| Compound | Case | Method | Remark | Initial-state ΔBE(O 1s) vs. the O mean in the defect-free film [eV] | Defect-induced initial-state shift in the O 1s binding energy of the same atom [eV] |
|---|---|---|---|---|---|
| amorphous ternary oxide containing indium and zinc in a mole ratio of 2 to 1 | O atom (bonded to 2 In and 1 Zn; 2.77 Å from the defect) at an O vacancy (charge +2; the missing O was bonded to 3 In and 1 Zn; nearest metals In at 2.3 Å, Zn at 2.4 Å, In at 2.7 Å, In at 2.8 Å and In at 3.0 Å) | DFT (r2SCAN) | not checked against measurements; a learned potential made the glass; includes a lasting rearrangement of the glass; without the cell's charged background, about 0.2 eV higher per unit of positive charge; with the core hole its sign may differ | 0.41 | 0.24 |
| amorphous 2:3:1 indium-gallium-zinc oxide | O atom (bonded to 1 In and 2 Ga; 2.88 Å from the defect) at an O vacancy holding one H (charge -1; as H on metal; the missing O was bonded to 1 In, 1 Ga and 1 Zn; nearest metals In at 1.8 Å, Zn at 2.1 Å, Ga at 2.3 Å, In at 3.2 Å and In at 3.3 Å) | DFT (r2SCAN) | not checked against measurements; a learned potential made the glass; it may ionize in a larger cell; metals trap two of the electrons, and in HSE06 such forms are almost never as stable as charge +1; includes a lasting rearrangement of the glass; without the cell's charged background, about 0.2 eV higher per unit of positive charge; with the core hole its sign may differ | 0.15 | 0.11 |
| amorphous 5:1:3 indium-gallium-zinc oxide | O atom (bonded to 1 In, 1 Ga and 1 Zn; 2.66 Å from the defect) at interstitial H (charge -1; as H on metal; nearest metals Zn at 1.7 Å, In at 1.9 Å, Zn at 2.5 Å, Ga at 2.9 Å and In at 3.2 Å) | DFT (r2SCAN) | not checked against measurements; a learned potential made the glass; usually not the lowest form at this charge; without the cell's charged background, about 0.2 eV higher per unit of positive charge; with the core hole its sign may differ | 0.25 | -0.09 |
| amorphous 3:1:1 indium-gallium-zinc oxide | O atom (bonded to 3 In; 2.80 Å from the defect) at an O vacancy (charge +2; the missing O was bonded to 4 In; nearest metals In at 2.2 Å, In at 2.4 Å, In at 2.5 Å, In at 2.8 Å and Zn at 3.3 Å) | DFT (r2SCAN) | not checked against measurements; a learned potential made the glass; includes a lasting rearrangement of the glass; without the cell's charged background, about 0.2 eV higher per unit of positive charge; with the core hole its sign may differ | -0.63 | 0.29 |